formula, case, theory, remark, harmonic wavenumber (intensity-weighted mean) [cm-1], harmonic wavenumber with D in place of H [cm-1]
α-cristobalite SiO₂(101) surface with 4.9 single silanol groups per nm², "band of the torsion of CH3 bonded to N (mixed with the skeletal bend at Hf bonded to three N and O; rock of CH3 bonded to N; 2 modes per cell) at the reacting site after the step Zn-O-H* + Hf(NMe2)4 → Zn-O-Hf(NMe2)3* + HNMe2 (earlier: ZnMe2 binds at O-H and loses Me as CH4, then H2O replaces the grafted group's Me with OH, releasing CH4), 1.6 nm² supercell", r2SCAN+rVV10, such values missed their lab check in r2SCAN+rVV10; the product may have lower forms, 329, 273